Calculated properties

Crystal & Case & Functional & Remark & Result \\
\hline
Al₂Se₃ monolayer (α-In₂Se₃ prototype) & fixed-lattice uniform reversal & r²SCAN & not checked against measurements & switching barrier 173.68 meV per 5-atom cell \\
AlInSeTe₂ monolayer of the α-In₂Se₃ structure type, stacked Te-Al-Se-In-Te upward from the bottom & uniform P reversal, clamped lattice, polar form defined by the fourfold metal at the bottom & LDA & not checked against measurements; the gap closes away from the polar form, so it's sensitive to the k-mesh & switching barrier (from the polar form) 230.66 meV per 5-atom cell; switching barrier (back from the reversed form) 114.42 meV per 5-atom cell \\